We ran LDA on Ag2GeSSe2 (Cmc21, #36) and found that its density of states within about 0.4 eV of the Fermi level is 0.122 states/eV per atom. When HfNb4 (Fmmm) is calculated with SOGGA, the density of states within about 0.4 eV of the Fermi level is 1.380 states/eV per atom. We ran rSCAN on Sc2Ge2Te7 (C2/m, #12) and found that its density of states within about 0.4 eV of the Fermi level is 0.440 states/eV per atom. We ran r2SCAN on Sc5FePo6 (P-31m, #162) (remark: not the ground state) and found that its density of states within about 0.4 eV of the Fermi level is 0.701 states/eV per atom, its spin polarisation near the Fermi level is -17.87 % and its largest spin moment on one atom is 2.978 μB. When AuCu4Sn3 (Pmm2) is calculated with PBEsol, the density of states within about 0.4 eV of the Fermi level is 0.392 states/eV per atom. We ran PBEsol on LaW2SiGeC (P4mm, #99) and found that its density of states within about 0.4 eV of the Fermi level is 0.443 states/eV per atom, its highest zone-centre vibration of the computed cell is 743.8 cm⁻¹ and its energy of mixing from LaW2Si2C and LaW2Ge2C in the P4/mmm structure is -6.146 meV/atom. When HfZrIr4Ga2 (Cmmm) is calculated with SCAN, the density of states within about 0.4 eV of the Fermi level is 0.227 states/eV per atom. When Zr3Pd5AuAl3 (Imm2, #44) is calculated with r²SCAN+SOC, the density of states within about 0.4 eV of the Fermi level is 0.523 states/eV per atom. We ran PBEsol on Y4Hf3ZrPb4 (C2/m, #12) (cell parameters taken from Y4Hf3ZrSb4) and found that its density of states within about 0.4 eV of the Fermi level is 1.052 states/eV per atom. We ran r²SCAN+D3(BJ)-ATM on BaSrN2Cl (P-1, #2) and found that its density of states within about 0.4 eV of the Fermi level is 0.389 states/eV per atom and its energy of mixing from Sr2N2Cl and Ba2N2Cl in the C2/c structure is 11.91 meV/atom. When Zr3TaV4Ge4 (I4mm) is calculated with r2SCAN, the density of states within about 0.4 eV of the Fermi level is 0.446 states/eV per atom. When InGeGaSe3 (Fmm2, #42) is calculated with LDA, the density of states within about 0.4 eV of the Fermi level is 0.325 states/eV per atom.